NbCaB4 (space group P6/mmm) by HSE12s => D(E) averaged from about 0.2 eV below to about 0.2 eV above EF 0.302 states/eV per atom